compound, space group, theory, magnetic moment [μB/atom]
Ir3Ni, No. 139, r2SCAN+rVV10, 0.3
O28OsSc8Si7, No. 8, r2SCAN0, 0.0
Ga8HgN8O16Zn15, No. 1, B3LYP, 0.0
FeOCl-type titanium nitride bromide, -, r2SCAN+D4, 0.0
CoSc2Th, No. 62, r2SCAN+rVV10, 0.0
BiSiTe3, No. 162, HSE06+D3, 0.0
Ag2NiF4, Pbam, r2SCAN meta-GGA, 0.0
AsB2Ir5Mg2, No. 127, r2SCAN meta-GGA, 0.0
Bi5O12Ru2, No. 12, r2SCAN+rVV10, 0.0
Sr2NiRh3, R-3m, r2SCAN meta-GGA, 0.0
Ag8Ge3Hg4O16V, No. 8, r2SCAN meta-GGA, 0.0
BLaNi4, No. 191, r2SCAN meta-GGA, 0.0